Calculations on a free-standing (011) slab of polar orthorhombic (Pca21) HfO2 with 8 cation layers (polar axis c, 1×2 cell, with 3 × (F⁻ added on the positive face and O replaced by F on the negative face) per 74 Å² cell) with r2SCAN+rVV10 (remark: not checked against measurements; it may have no barrier to the lower form; only metastable; the k-mesh can miss a band edge) yield a surface ionization energy at the positive end of the polarization of 7.40 eV, an IP (P⁻ surface) of 6.78 eV, a χ (P⁺ surface) of 3.20 eV, a χ (P⁻ surface) of 2.58 eV and a calculated energy gap (counting any surface states) of 4.2 eV.